First-principles data

| compound | symmetry | theory | direct optical absorption onset E$_{onset}$ at 1 μm⁻¹ [eV] | calculated onset energy in excess of the band gap E$_{g}$ [eV] | direct optical absorption onset E$_{onset}$ at 10 μm⁻¹ [eV] | absorption coefficient at 589 nm from direct transitions [per μm] | ideal solar conversion efficiency of a 0.5 micron thick PV cell without phonon-assisted absorption [%] |
|---|---|---|---|---|---|---|---|
| In$_{2}$HfBr$_{6}$ | R$\bar{3}$ | r²SCAN+rVV10 shifted to the HSE06 gap | 3.54 | 0.17 | 3.70 | 0.00 | 1.0 |